gaseous VCl3(SH) by PBE0-D3(BJ) => central-atom-to-ligand V-Cl distance 2.133 Å, central-atom-to-ligand V-S distance 2.183 Å, intrinsic atomic orbital charge on the central V 1.10 e, q(V) of the central atom from Bader analysis 1.80 e